DFT results

r²SCAN gives a neutral native nitrogen interstitial in hexagonal Sc<sub>3</sub>GeN<sub>2</sub> [P6<sub>3</sub>/mmc] (supercell of 36 atoms) a DOS near E<sub>F</sub> (about ±0.4 eV) of 0.208 states/eV per atom. HISS predicts that Rh substituting for Ru in B2 RuAl [Pm-3m] (1 in 16) has a DOS near E<sub>F</sub> (about ±0.4 eV) of 0.492 states/eV per atom. vdW-DF-cx gives neutral oxygen at an interstitial site in trigonal Nb<sub>6</sub>SnS<sub>8</sub> [P-3] (supercell of 30 atoms) a DOS near E<sub>F</sub> (about ±0.4 eV) of 0.277 states/eV per atom. vdW-DF2 predicts that an arsenic substitutional on bismuth in hexagonal Sc<sub>2</sub>PBi [P6<sub>3</sub>/mmc] (1 of 8 replaced) has a DOS near E<sub>F</sub> (about ±0.4 eV) of 0.430 states/eV per atom. HSE gives Y substituting for La in CaLa2Pd3 [P4/mmm] (1 in 8) a DOS near E<sub>F</sub> (about ±0.4 eV) of 0.502 states/eV per atom. GGA-PBEsol predicts that a phosphorus substitutional on germanium in triclinic Y<sub>6</sub>Ge<sub>2</sub>SnSe<sub>3</sub> [P-1] (1 of 6 replaced) has a DOS near E<sub>F</sub> (about ±0.4 eV) of 0.271 states/eV per atom. GGA-PBEsol predicts that hexagonal MnCo<sub>6</sub>P<sub>4</sub> [P-6m2] has a DOS near E<sub>F</sub> (about ±0.4 eV) of 0.620 states/eV per atom, a DOS spin polarization near E<sub>F</sub> of -27.71 % and a largest atomic spin magnetic moment of 3.539 μ_B. r²SCAN gives a neutral native zirconium interstitial in rhombohedral Al<sub>4</sub>HfZr<sub>2</sub>C<sub>6</sub> [R-3m] (supercell of 52 atoms) a DOS near E<sub>F</sub> (about ±0.4 eV) of 0.066 states/eV per atom. AM05 gives a manganese substitutional on chromium in rhombohedral Ta<sub>2</sub>CrFe<sub>3</sub> [R-3m] (1 of 4 replaced) a DOS near E<sub>F</sub> (about ±0.4 eV) of 1.342 states/eV per atom, a DOS spin polarization near E<sub>F</sub> of -7.17 %, a total spin moment per cell of 3.159 μ_B and a largest atomic spin magnetic moment of 0.366 μ_B. AM05 predicts that a neutral indium-on-barium antisite defect in tetragonal BaInP [P4/nmm] (supercell of 24 atoms) (remark: doubtful: the average over energy may be far from the value at the Fermi level itself, and can even change the other way) has a DOS near E<sub>F</sub> (about ±0.4 eV) of 0.313 states/eV per atom. r2SCAN+SOC gives Bi substituting for Mo (site 3 of 3) in WMo3S2Te6 [Pm] (1 in 6) a DOS near E<sub>F</sub> (about ±0.4 eV) of 0.325 states/eV per atom. DFT-LDA gives a zinc substitutional on indium in orthorhombic MgSc<sub>2</sub>In [Cmcm] (1 of 12 replaced) a DOS near E<sub>F</sub> (about ±0.4 eV) of 0.842 states/eV per atom. optB88-vdW predicts that a zinc substitutional on copper (8-fold site) in rhombohedral CuFeSb [R3m] (1 of 8 replaced) has a DOS near E<sub>F</sub> (about ±0.4 eV) of 0.616 states/eV per atom, a DOS spin polarization near E<sub>F</sub> of -17.35 %, a total spin moment per cell of 17.53 μ_B and a largest atomic spin magnetic moment of 2.611 μ_B. GGA-PBEsol gives a neutral iridium-on-tellurium antisite defect (site 2 of 2) in rhombohedral La<sub>8</sub>Ir<sub>3</sub>Te<sub>4</sub>Se [R-3m] (supercell of 32 atoms) a DOS near E<sub>F</sub> (about ±0.4 eV) of 0.725 states/eV per atom. HSE predicts that Pb substituting for Mg in MgLaNi2As2 [C2/m] (1 in 4) has a DOS near E<sub>F</sub> (about ±0.4 eV) of 0.382 states/eV per atom. HSE predicts that orthorhombic Ta<sub>2</sub>Pd [Fmmm] has a DOS near E<sub>F</sub> (about ±0.4 eV) of 0.648 states/eV per atom. r²SCAN predicts that Pb substituting for Si in Mn5Si3-type Zr5Si3 [P63/mcm] (16.7% Pb) has a DOS near E<sub>F</sub> (about ±0.4 eV) of 0.511 states/eV per atom. GGA-PBEsol gives Ru substituting for Si (site 3 of 3) in Fe11Si5 [Pm-3m] (1 in 10) a DOS near E<sub>F</sub> (about ±0.4 eV) of 0.893 states/eV per atom, a DOS spin polarization near E<sub>F</sub> of 28.41 %, a total spin moment per cell of 27.93 μ_B and a largest atomic spin magnetic moment of 2.566 μ_B. vdW-DF2 gives neutral boron at an interstitial site in triclinic Sr<sub>3</sub>NiAg [P-1] (supercell of 30 atoms) a DOS near E<sub>F</sub> (about ±0.4 eV) of 0.793 states/eV per atom. GAM predicts that tetragonal Ti<sub>5</sub>Se<sub>4</sub> [I4/m] has a DOS near E<sub>F</sub> (about ±0.4 eV) of 0.729 states/eV per atom. GGA-PBEsol predicts that a neutral vacant gold site (site 5 of 5) in tetragonal PdAu<sub>12</sub>Ag<sub>3</sub> [P4/mmm] (supercell of 32 atoms) has a DOS near E<sub>F</sub> (about ±0.4 eV) of 0.312 states/eV per atom. DFT-LDA predicts that a cobalt substitutional on niobium (12-fold site) in tetragonal Nb<sub>5</sub>Se<sub>4</sub> [I4/m] (1 of 15 replaced) has a DOS near E<sub>F</sub> (about ±0.4 eV) of 0.636 states/eV per atom, a DOS spin polarization near E<sub>F</sub> of -2.19 %, a total spin moment per cell of 0.150 μ_B and a largest atomic spin magnetic moment of 0.166 μ_B. rev-vdW-DF2 predicts that a neutral Au interstitial in Mg3Y3PdAuCu [P3] (27-atom cell) has a DOS near E<sub>F</sub> (about ±0.4 eV) of 0.699 states/eV per atom. r²SCAN predicts that a neutral vacant tin site (4-fold site) in tetragonal Ba<sub>2</sub>Pd<sub>4</sub>AuSn<sub>3</sub> [P-4m2] (supercell of 40 atoms) has a DOS near E<sub>F</sub> (about ±0.4 eV) of 0.481 states/eV per atom.